L12 Pt₃Ag (r2SCAN structure) was studied in PBEsol, where its average carrier speed at the Fermi level equals 5.79 ×10⁵ m/s.
Within PBEsol, CuAu₃ (Pm3̄m) (r2SCAN structure) is found to have an average carrier speed at the Fermi level of 10.7 ×10⁵ m/s.
aluminium (Al) (r2SCAN structure) was studied in HSE06, where its average carrier speed at the Fermi level equals 17.9 ×10⁵ m/s.
niobium tetratelluride (NbTe₄) (P4/mcc) (r2SCAN structure) was studied in r2SCAN (remark: without dispersion, so weakly bound layers or chains may lie too far apart), where its average carrier speed at the Fermi level equals 4.84 ×10⁵ m/s.
Within LAK, Re₂C (P6₃/mmc) (r2SCAN structure) is found to have an average carrier speed at the Fermi level of 8.75 ×10⁵ m/s.
YNi4Si (Cmmm) (r2SCAN structure, axes c < a < b) was studied in LAK, where its average carrier speed at the Fermi level equals 4.38 ×10⁵ m/s.
Within HSE06, YNiGa₂ (Cmcm) (r2SCAN structure, axes a < c < b) is found to have an average carrier speed at the Fermi level of 6.67 ×10⁵ m/s.
Within r2SCAN, Sc₃Ni₄Ge₄ (Immm) (r2SCAN structure, axes a < b < c) is found to have an average carrier speed at the Fermi level of 3.34 ×10⁵ m/s.